{"compound": "CuHgF5", "space_group": "P-1", "method": "r²SCAN", "largest local magnetic moment (spin contribution) [μB]": 1.056}
{"compound": "Ag6ZnGa5", "space_group": "C2/m", "system": "(010) surface, 4.4 Å film", "method": "GAM", "computed bandgap energy [eV]": 0.00}
{"compound": "hexagonal YH3O3 (0001) surface", "system": "thickness t = 3.5 Å", "method": "vdW-DF-cx", "ionization potential [eV]": 5.92}
{"compound": "Be2ZnTe3", "space_group": "Cc", "system": "neutral Be-on-Zn antisite, 36-atom cell", "method": "HSE", "computed width of the largest electronic gap close to EF [eV]": 2.784, "computed energy gap between occupied and unoccupied states [eV]": 2.784}
{"compound": "Fr4RbBr5", "space_group": "Immm", "system": "(100) surface, 5.1 Å film", "method": "HSE", "surface formation energy [J m⁻²]": 0.14}
{"compound": "Cs2BaCdAs2", "space_group": "P-4m2", "method": "PET-OMAD-S+D3(BJ) (machine-learned potential)", "atomic volume [A^3/atom]": 34.0}
{"compound": "Ni4Cu3Zn", "space_group": "I4/mmm", "system": "Ga substituting for Zn (Ga_Zn), 1 out of 4", "method": "GGA-PBEsol", "ΔE_sub [eV]": -0.90}
{"compound": "TiNb3C2As2", "space_group": "P3m1", "system": "(11-20) surface, 6.5 Å film", "method": "r²SCAN+rVV10", "DOS within ~0.2 eV of EF [states/eV per atom]": 0.494}
{"compound": "nickel(II) stannate", "space_group": "R3c", "method": "r²SCAN", "lattice parameter a [angstrom]": 5.216, "c [angstrom]": 14.00}
{"compound": "TiNi2Cu (100) surface", "space_group": "Pmmn", "system": "thickness t = 8.3 Å", "method": "HSE", "work function φ [eV]": 4.47}
{"compound": "ZrGa2Al3", "space_group": "C2/c", "method": "r²SCAN", "DOS within ~0.4 eV of EF [states/eV per atom]": 0.323}
{"compound": "Mg3Pt12Bi", "space_group": "P4/mmm", "system": "neutral Pt vacancy (site 5 of 5), 32-atom cell", "method": "r²SCAN+D3(BJ)+SOC", "DOS within ~0.4 eV of EF [states/eV per atom]": 0.653}
{"compound": "NaLi2LaP2 (10-10) surface", "space_group": "P-3m1", "system": "thickness t = 11.1 Å", "method": "r²SCAN", "computed Eg^dir [eV]": 1.088}
{"compound": "protactinium diphosphide", "space_group": "P4/nmm", "system": "Sr substituting for Pa (Sr_Pa), 1 out of 8", "method": "r²SCAN", "remark": "doubtful", "DOS within ~0.4 eV of EF [states/eV per atom]": 0.569}
{"compound": "SrRhNiGa2", "space_group": "I-4m2", "system": "neutral Sr-on-Rh antisite defect (Sr_Rh), 25-atom supercell, referenced to the pure elements", "method": "SOGGA", "remark": "doubtful: it includes the strain energy of another functional's geometry", "formation energy [eV]": 3.22}
{"compound": "V5Cr4 (100) surface", "space_group": "I4/mmm", "system": "thickness t = 8.7 Å", "method": "r²SCAN", "surface formation energy [J m⁻²]": 3.68}
{"compound": "Sc2Pd2Ga", "space_group": "Immm", "system": "neutral Ga self-interstitial (Ga_i), 30-atom supercell, referenced to the pure elements", "method": "GGA-PBEsol", "formation energy [eV]": -0.21}
{"compound": "Ta2Ru (101) surface", "space_group": "P4/mmm", "system": "thickness t = 12.1 Å", "method": "GGA-PBEsol", "computed bandgap energy [eV]": 0.00}
{"compound": "Mn2FeCoC4", "space_group": "C2", "method": "r²SCAN", "net magnetization [μ_B/atom]": 0.52}
{"compound": "TiFeCoGa", "space_group": "F-43m", "method": "GGA-PBEsol", "E_f [eV/atom]": -0.54}
{"compound": "Sc3Ir2Co (010) surface", "space_group": "Cmmm", "system": "thickness t = 13.4 Å", "method": "PET-OMat-S (machine-learned potential)", "surface formation energy [J m⁻²]": 1.73}
{"compound": "GeSi12C3", "space_group": "P1", "system": "neutral Si vacancy (site 6 of 12), 32-atom cell, from the pure elements", "method": "MACE-MPA-0 (machine-learned potential)", "formation energy [eV]": 1.61}
{"compound": "CdGa4O7", "space_group": "C2/c", "system": "neutral missing Ga atom (V_Ga) (site 2 of 2), 24 atoms/cell", "method": "DD-r²SCANH", "computed width of the largest electronic gap close to EF [eV]": 4.502, "computed energy gap between occupied and unoccupied states [eV]": 4.502, "net magnetic moment of the simulation cell (spin only) [μB]": 3, "largest local magnetic moment (spin contribution) [μB]": 0.777}
{"compound": "BaLaO2I", "space_group": "I4mm", "method": "r²SCAN", "atomic volume [A^3/atom]": 26.0}
{"compound": "LuSi2NbO8", "space_group": "I-4", "method": "r²SCAN", "lattice parameter a [angstrom]": 4.713, "c [angstrom]": 10.58}
{"compound": "BaSrAu4 (100) surface", "space_group": "Immm", "system": "thickness t = 7.1 Å", "method": "BEEF-vdW", "work function φ [eV]": 3.52}
{"compound": "Ag2Zn7", "space_group": "P-31m", "system": "Ni substituting for Ag (Ni_Ag), 1 out of 6", "method": "DFT-LDA", "DOS within ~0.4 eV of EF [states/eV per atom]": 0.287}
{"compound": "Ba2MgAu", "space_group": "R3m", "system": "Zn substituting for Mg (Zn_Mg), 1 out of 7", "method": "HSE", "ΔE_sub [eV]": -0.23}
{"compound": "Ta2Co3Al3", "space_group": "P-4m2", "system": "Ga substituting for Co (Ga_Co) (next to 4 Al, 4 Co and 4 Ta), 1 out of 12", "method": "PBEsol+DMFT", "max. long-lived d moment (PM state) [μB]": 0.542, "maximum equal-time d-shell moment [μB]": 1.528}
{"compound": "ScNbCo2Sb2", "space_group": "Pmn21", "method": "PBEsol+DMFT", "computed bandgap energy [eV]": 0.70}
{"compound": "YScO3", "space_group": "Pmn21", "method": "MACE-MPA-0 (machine-learned potential)", "atomic volume [A^3/atom]": 12.0}
{"compound": "Sr2Ni3", "space_group": "Cmce", "method": "SevenNet-l3i5 (machine-learned potential)", "E_f [eV/atom]": -0.02}